Computed values

| Compound | Space group | System | Functional | Result |
|---|---|---|---|---|
| triclinic C₁₆H₁₀ZnN₄O₂ | P1̄, no. 2 | -2.4% [100] uniaxial strain | HSE06+D3 | atomic volume 9.9 Å³/atom |
| trigonal TiNb₃Se₈ | P3̄m1, no. 164 | - | r2SCAN+D3(BJ) | near-Fermi-level density of states (DOS, window half-width ≈ 0.4 eV) 0.522 states/eV per atom |